With r2SCAN, we obtain for TaSc<sub>4</sub>C<sub>4</sub>Br in R-3m, No. 166 a shear modulus of 98 GPa and a Young's modulus of 240 GPa. Calculations on a (001) slab of La<sub>4</sub>Zn<sub>2</sub>O (lanthanum zinc oxide) in I4/mmm, No. 139 with r2SCAN yield an adsorption energy of whole NH3 in r2SCAN of -0.74 eV. With r2SCAN, we obtain for τ-boride Ni<sub>20</sub>Ti<sub>3</sub>B<sub>6</sub> a magnetic moment of 0.00 μB/atom. With r2SCAN, we obtain for ZnSi<sub>2</sub>N<sub>2</sub> in Pbca, No. 61 a bulk modulus of 40 GPa. With r2SCAN, we obtain for Ti3IrO in Pnma a magnetic moment of 0.00 μB/atom. With r2SCAN, we obtain for ReAlSi in P4/nmm a formation energy of -0.52 eV/atom. Calculations on Sc<sub>3</sub>C<sub>2</sub> (scandium carbide) in C2/m, No. 12 with r2SCAN yield a shear modulus of 69 GPa and a Young's modulus of 169 GPa. Calculations on SrBeSi in P63/mmc with r2SCAN+rVV10 yield a density of 3.22 g/cm³, an energy above competing phases of 44 meV/atom, a cohesive energy of 3.89 eV/atom and a states at Fermi level of 0.22 per eV per atom. With HSE06 with spin-orbit coupling where it matters, at 300 K, we obtain for Ag<sub>2</sub>MgSn<sub>2</sub>Cl<sub>8</sub> (silver magnesium tin chloride) in C2/m, No. 12 a density-of-states mass of the holes in HSE06 of 5.37 mₑ. With r2SCAN, we obtain for ordered MgTe<sub>0.5</sub>S<sub>0.5</sub> in I-42d, No. 122 a magnetic moment of 0.00 μB/atom. With r2SCAN, we obtain for CsScS2 in C2/c a formation energy of -1.91 eV/atom. With DD-r2SCANH with spin-orbit coupling, we obtain for SbAsSeS<sub>2</sub> in P2<sub>1</sub>, No. 4 a theoretical band gap of 2.41 eV. With r2SCAN, we obtain for ZnMn<sub>2</sub>N<sub>3</sub> (zinc manganese nitride) in R3m, No. 160 (remark: the magnetic order is undecided) a magnetic moment of 0.00 μB/atom. With r2SCAN+rVV10, we obtain for a Cu<sub>i</sub> center in ZrHfInLiS<sub>6</sub> in C2, No. 5 a volume that one added Cu atom takes up of 3.6 Å³ and a change of the cell's net moment with one Cu atom added of 0.00 μB. With r2SCAN, we obtain for Ni5Zn8 in I-43m a magnetic moment of 0.00 μB/atom. Calculations on RbAg<sub>2</sub>Se<sub>2</sub> (rubidium silver selenide) in I4/mmm, No. 139 with r2SCAN yield a magnetic moment of 0.00 μB/atom.